| Compound | Space group | Method | Result | expt. |
|---|---|---|---|---|
| cubic CoSe2 | Pa-3 | r2SCAN meta-GGA | crystallographic density Dx 7.07 g cm⁻³; E_hull (compound itself excluded from the hull) 10 meV atom⁻¹; cohesive energy Ec 3.59 eV/atom; total DOS at the Fermi energy 0.26 per eV per atom | density = 7.1618 g/cm³ (300 K) |
| Al4ZnRh4Co3 | P4/mmm | r2SCAN meta-GGA | shear elastic modulus 109 GPa; Young's modulus E 276 GPa | - |
| MoCrGa8 | Pm-3m | r2SCAN meta-GGA | V/N 18.7 Å³ per atom | - |
| FeMnF6 | P2/c | r2SCAN+U | crystallographic density Dx 3.71 g cm⁻³; E_hull (compound itself excluded from the hull) 23 meV atom⁻¹ | - |